First-principles data

- Sc$_{2}$LuAlO$_{6}$ (P$\bar{6}$m2, no. 187): PBEsol volume per atom 11.8 Å3/atom